Calculated properties

NbIrIn (space group P-62m) was studied in DFT-r2SCAN, where its resistivity from phonons at 300 K (in the basal plane) equals 77.41 μΩ cm, its resistivity from phonons at 300 K (along c) equals 50.33 μΩ cm, its electron-phonon coupling constant λ equals 0.553 and its electrons' mean free path at 300 K equals 5.165 nm.

Within DFT-r2SCAN, intermetallic Ba₂SrAu (space group P4/mmm) is found to have a resistivity from phonons at 300 K (in the basal plane) of 37.93 μΩ cm, a resistivity from phonons at 300 K (along c) of 36.26 μΩ cm, an electron-phonon coupling constant λ of 0.251 and an electrons' mean free path at 300 K of 7.705 nm.

Within DFT-r2SCAN, tungsten zirconium germanide (WZrGe₂) (space group P6̄m2) is found to have a resistivity from phonons at 300 K (in the basal plane) of 25.00 μΩ cm, a resistivity from phonons at 300 K (along c) of 40.83 μΩ cm, an electron-phonon coupling constant λ of 0.547 and an electrons' mean free path at 300 K of 5.278 nm.

NiZn3 (space group I4/mmm) was studied in DFT-PBEsol, where its resistivity from phonons at 300 K (in the basal plane) equals 7.509 μΩ cm, its resistivity from phonons at 300 K (along c) equals 12.09 μΩ cm, its electron-phonon coupling constant λ equals 0.288 and its electrons' mean free path at 300 K equals 12.78 nm.

Within DFT-r2SCAN, TiNb2RuN4 (space group P-3m1) (on the lattice of TiMo2RuN4) (remark: doubtful) is found to have a resistivity from phonons at 300 K (in the basal plane) of 89.28 μΩ cm, a resistivity from phonons at 300 K (along c) of 276.6 μΩ cm, an electron-phonon coupling constant λ of 1.804 and an electrons' mean free path at 300 K of 1.397 nm.

Within DFT-PBEsol, intermetallic YLaRu₂Sn₂ (space group P4mm) (fixed CaLaRu₂Sn₂ cell) is found to have a resistivity from phonons at 300 K (in the basal plane) of 60.48 μΩ cm, a resistivity from phonons at 300 K (along c) of 72.15 μΩ cm, an electron-phonon coupling constant λ of 0.382 and an electrons' mean free path at 300 K of 3.823 nm.

YScCSe (space group P63mc) was studied in DFT-PBEsol (remark: doubtful), where its resistivity from phonons at 300 K (in the basal plane) equals 81.63 μΩ cm, its resistivity from phonons at 300 K (along c) equals 169.9 μΩ cm, its electron-phonon coupling constant λ equals 0.195 and its electrons' mean free path at 300 K equals 10.05 nm.

Within DFT-r2SCAN, BaZnSn (space group P63/mmc) (remark: doubtful) is found to have a resistivity from phonons at 300 K (in the basal plane) of 58.44 μΩ cm, a resistivity from phonons at 300 K (along c) of 200.1 μΩ cm, an electron-phonon coupling constant λ of 0.131 and an electrons' mean free path at 300 K of 13.55 nm.

Within DFT-r2SCAN, LaNiCuSi2 (space group I-4m2) (on the lattice of ZrNiCuSi2) is found to have a resistivity from phonons at 300 K (in the basal plane) of 26.92 μΩ cm, a resistivity from phonons at 300 K (along c) of 16.66 μΩ cm, an electron-phonon coupling constant λ of 0.457 and an electrons' mean free path at 300 K of 6.205 nm.

Within DFT-r2SCAN, tantalum vanadium carbide (TaVC) (space group P31m) is found to have a resistivity from phonons at 300 K (in the basal plane) of 38.88 μΩ cm, a resistivity from phonons at 300 K (along c) of 29.59 μΩ cm, an electron-phonon coupling constant λ of 0.275 and an electrons' mean free path at 300 K of 5.932 nm.

Within DFT-PBEsol, strontium palladium germanide (SrPdGe₃) (space group I4mm) is found to have a resistivity from phonons at 300 K (in the basal plane) of 15.97 μΩ cm, a resistivity from phonons at 300 K (along c) of 29.04 μΩ cm, an electron-phonon coupling constant λ of 0.446 and an electrons' mean free path at 300 K of 8.511 nm.

zirconium vanadium boride (ZrVB₄) (space group P6/mmm) (superlattice with 1/1 periodicity) was studied in DFT-r2SCAN (remark: doubtful: two programs disagree under PBEsol), where its resistivity from phonons at 300 K (in the basal plane) equals 7.796 μΩ cm.

Within DFT-PBEsol, Cu5Sn (space group R32) is found to have a resistivity from phonons at 300 K (in the basal plane) of 7.035 μΩ cm, a resistivity from phonons at 300 K (along c) of 7.261 μΩ cm, an electron-phonon coupling constant λ of 0.281 and an electrons' mean free path at 300 K of 15.63 nm. When Cu5Sn (phase not stated) is measured, the resistivity is 27.5 μΩ cm (298 K).

intermetallic Pd₅Mg (space group P6̄2m) (fixed Pd₅Zn cell) was studied in DFT-r2SCAN, where its resistivity from phonons at 300 K (in the basal plane) equals 17.23 μΩ cm, its resistivity from phonons at 300 K (along c) equals 23.04 μΩ cm, its electron-phonon coupling constant λ equals 0.230 and its electrons' mean free path at 300 K equals 8.703 nm.

Within DFT-r2SCAN, Hf₄SSe (space group P6̄m2) is found to have a resistivity from phonons at 300 K (in the basal plane) of 52.46 μΩ cm, a resistivity from phonons at 300 K (along c) of 115.6 μΩ cm, an electron-phonon coupling constant λ of 0.320 and an electrons' mean free path at 300 K of 4.749 nm.

Within DFT-r2SCAN, Zr2GaN (space group P63/mmc) is found to have a resistivity from phonons at 300 K (in the basal plane) of 27.91 μΩ cm, a resistivity from phonons at 300 K (along c) of 33.08 μΩ cm, an electron-phonon coupling constant λ of 0.468 and an electrons' mean free path at 300 K of 6.507 nm.

C₂Si₂TaV₃ (space group P3m1) (fixed TaV₃Ga₂C₂ cell) was studied in DFT-PBEsol, where its resistivity from phonons at 300 K (in the basal plane) equals 21.76 μΩ cm, its resistivity from phonons at 300 K (along c) equals 75.06 μΩ cm, its electron-phonon coupling constant λ equals 0.524 and its electrons' mean free path at 300 K equals 4.088 nm.

SrLaPd2 (space group P4/mmm) was studied in DFT-r2SCAN, where its resistivity from phonons at 300 K (in the basal plane) equals 17.32 μΩ cm, its resistivity from phonons at 300 K (along c) equals 20.95 μΩ cm, its electron-phonon coupling constant λ equals 0.279 and its electrons' mean free path at 300 K equals 10.41 nm.

hafnium zirconium oxide (HfZrO) (space group P3m1) was studied in DFT-r2SCAN, where its resistivity from phonons at 300 K (in the basal plane) equals 33.95 μΩ cm, its resistivity from phonons at 300 K (along c) equals 14.51 μΩ cm, its electron-phonon coupling constant λ equals 0.348 and its electrons' mean free path at 300 K equals 7.943 nm.

intermetallic Nb₃Mo₃Al₂ (space group R32) was studied in DFT-r2SCAN (remark: doubtful), where its resistivity from phonons at 300 K (in the basal plane) equals 119.3 μΩ cm, its resistivity from phonons at 300 K (along c) equals 120.6 μΩ cm, its electron-phonon coupling constant λ equals 0.941 and its electrons' mean free path at 300 K equals 1.358 nm.

Within DFT-r2SCAN, copper gallium sulfide (Cu₃GaS₄) (space group I4̄2m) is found to have a resistivity from phonons at 300 K (in the basal plane) of 28.29 μΩ cm, a resistivity from phonons at 300 K (along c) of 28.03 μΩ cm, an electron-phonon coupling constant λ of 0.356 and an electrons' mean free path at 300 K of 6.250 nm.

TaV4CN4 (space group P3m1) was studied in DFT-r2SCAN, where its resistivity from phonons at 300 K (in the basal plane) equals 27.70 μΩ cm, its resistivity from phonons at 300 K (along c) equals 282.2 μΩ cm, its electron-phonon coupling constant λ equals 0.316 and its electrons' mean free path at 300 K equals 5.297 nm.

Within DFT-r2SCAN, CaCuAsN (space group P4/nmm) is found to have a resistivity from phonons at 300 K (in the basal plane) of 10.82 μΩ cm, a resistivity from phonons at 300 K (along c) of 195.7 μΩ cm, an electron-phonon coupling constant λ of 0.234 and an electrons' mean free path at 300 K of 13.31 nm.

Ag₂CuGeS₄ (space group I4̄) (fixed Ag₂CuSiS₄ cell) was studied in DFT-r2SCAN, where its resistivity from phonons at 300 K (in the basal plane) equals 94.49 μΩ cm, its resistivity from phonons at 300 K (along c) equals 115.5 μΩ cm, its electron-phonon coupling constant λ equals 0.487 and its electrons' mean free path at 300 K equals 3.024 nm.